Calculated properties

Calculations on KBrF4 (I4/mcm) (face: (0 0 1)) with r2SCAN+U, with faces that a learned potential relaxed and DFT didn't yield a formation energy of a 5 nm particle, from slabs that a learned potential relaxed and DFT didn't of -1.724 eV per atom.
Calculations on Ca2V3O8 (C2/m) with r2SCAN, with faces that a learned potential relaxed and DFT didn't yield a formation energy of a 5 nm particle, from slabs that a learned potential relaxed and DFT didn't of -2.839 eV per atom.
With r2SCAN, with faces that a learned potential relaxed and DFT didn't, we obtain for Ca4CoO6 (R-3c) a formation energy of a 5 nm particle, from slabs that a learned potential relaxed and DFT didn't of -2.551 eV per atom.
Calculations on ScTaB4 (Immm) with r2SCAN+rVV10, with faces that a learned potential relaxed and DFT didn't yield a formation energy of a 5 nm particle, from slabs that a learned potential relaxed and DFT didn't of -0.719 eV per atom.
With r2SCAN, with faces that a learned potential relaxed and DFT didn't, we obtain for Ni6InAs (P4/mmm) (face: (0 0 1)) a formation energy of a 5 nm particle, from slabs that a learned potential relaxed and DFT didn't of 0.076 eV per atom.
With r2SCAN, with faces that a learned potential relaxed and DFT didn't, we obtain for LaCu5Si3 (Cmcm) a formation energy of a 5 nm particle, from slabs that a learned potential relaxed and DFT didn't of -0.163 eV per atom.
Calculations on Hf3Si2 (P4/mbm) with r2SCAN, with faces that a learned potential relaxed and DFT didn't yield a formation energy of a 5 nm particle, from slabs that a learned potential relaxed and DFT didn't of -0.512 eV per atom.
Calculations on BiMoO4 (Cmcm) with r2SCAN, with faces that a learned potential relaxed and DFT didn't yield a formation energy of a 5 nm particle, from slabs that a learned potential relaxed and DFT didn't of -1.740 eV per atom.
With r2SCAN+rVV10, with faces that a learned potential relaxed and DFT didn't, we obtain for Ba2SiSe2S2 (P21/m) a formation energy of a 5 nm particle, from slabs that a learned potential relaxed and DFT didn't of -1.733 eV per atom.
Calculations on CuHgF4 (I4/mcm) (face: (0 0 1)) with r2SCAN, with faces that a learned potential relaxed and DFT didn't yield a formation energy of a 5 nm particle, from slabs that a learned potential relaxed and DFT didn't of -1.675 eV per atom.
With r2SCAN, with faces that a learned potential relaxed and DFT didn't, we obtain for La3GaO6 (Cmc21) a formation energy of a 5 nm particle, from slabs that a learned potential relaxed and DFT didn't of -3.190 eV per atom.
Calculations on NiIrO4 (Cmmm) (face: (3 1 1)) with r2SCAN, with faces that a learned potential relaxed and DFT didn't yield a formation energy of a 5 nm particle, from slabs that a learned potential relaxed and DFT didn't of -0.845 eV per atom.
Calculations on Bi2Nb3S6 (P63/mcm) with r2SCAN, with faces that a learned potential relaxed and DFT didn't yield a formation energy of a 5 nm particle, from slabs that a learned potential relaxed and DFT didn't of -0.889 eV per atom.
With r2SCAN, with faces that a learned potential relaxed and DFT didn't, we obtain for La3B2N4 (Immm) a formation energy of a 5 nm particle, from slabs that a learned potential relaxed and DFT didn't of -1.347 eV per atom.
Calculations on Ca3Bi2Sb (P63/mcm) (face: (0 0 1)) with r2SCAN+rVV10, with faces that a learned potential relaxed and DFT didn't yield a formation energy of a 5 nm particle, from slabs that a learned potential relaxed and DFT didn't of -0.819 eV per atom.
With r2SCAN+rVV10, with faces that a learned potential relaxed and DFT didn't, we obtain for ordered Sr0.5Ca0.5O2 (C2/m) a formation energy of a 5 nm particle, from slabs that a learned potential relaxed and DFT didn't of -2.077 eV per atom.
With r2SCAN+rVV10, with faces that a learned potential relaxed and DFT didn't, we obtain for SrGa2As2 (P2/m) a formation energy of a 5 nm particle, from slabs that a learned potential relaxed and DFT didn't of -0.655 eV per atom.
Calculations on columbite MnNb2O6 with r2SCAN, with faces that a learned potential relaxed and DFT didn't yield a formation energy of a 5 nm particle, from slabs that a learned potential relaxed and DFT didn't of -2.647 eV per atom.
With r2SCAN, with faces that a learned potential relaxed and DFT didn't, we obtain for BaIrO5 (P-1) a formation energy of a 5 nm particle, from slabs that a learned potential relaxed and DFT didn't of -1.249 eV per atom.
With r2SCAN, with faces that a learned potential relaxed and DFT didn't, we obtain for CaZnF4 (I41/a) a formation energy of a 5 nm particle, from slabs that a learned potential relaxed and DFT didn't of -3.337 eV per atom.
Calculations on AgZn3GaS5 (P1) with r2SCAN+rVV10, with faces that a learned potential relaxed and DFT didn't yield a formation energy of a 5 nm particle, from slabs that a learned potential relaxed and DFT didn't of -0.711 eV per atom.
Calculations on RbCeTe2 (R-3m) (face: (0 0 1)) with r2SCAN+rVV10, with faces that a learned potential relaxed and DFT didn't yield a formation energy of a 5 nm particle, from slabs that a learned potential relaxed and DFT didn't of -1.533 eV per atom.
With r2SCAN+rVV10, with faces that a learned potential relaxed and DFT didn't, we obtain for Hf3Ni4As4 (Pm) a formation energy of a 5 nm particle, from slabs that a learned potential relaxed and DFT didn't of -0.592 eV per atom.
With r2SCAN, with faces that a learned potential relaxed and DFT didn't, we obtain for La5Mo2O12 (C2/m) a formation energy of a 5 nm particle, from slabs that a learned potential relaxed and DFT didn't of -3.127 eV per atom.